{"compound": "HfO2PbS", "space_group": "#123", "method": "r²SCAN", "electron band mass [mₑ]": 0.19}
{"compound": "Hg2Te3Zn", "space_group": "#5", "system": "+1% uniaxial strain along [100]", "method": "GGA-PBEsol", "electron band mass [mₑ]": 0.23}
{"compound": "Ba2ZrPbO6", "space_group": "Fm-3m", "system": "-1.5% biaxial strain in the (111) plane", "method": "GGA-PBE", "electron band mass [mₑ]": 0.37}
{"compound": "ordered GeS0.25Se0.75", "space_group": "#6", "method": "LDA", "electron band mass [mₑ]": 0.18}